Task: estimate the TM result for Al1 Ga2 In1 O6(11-20) (space group R-3, #148) (7.8 Å slab).
Answer: E_vac − E_VBM 7.26 eV